First-principles data

crystal	space group	system	method	result
SnGeTe$_2$	Pm	neutral germanium-on-tin antisite defect (Ge$_{Sn}$) (site 2 of 2), 32-atom cell	sX-LDA	calculated maximum bandgap in the neighbourhood of the Fermi energy 0.317 eV; calculated occupied-unoccupied gap 0.317 eV
Ba2Sn3O8	C2/m	(110) surface, 11.4 Å film	HSE12	electron affinity (EA) 2.1 eV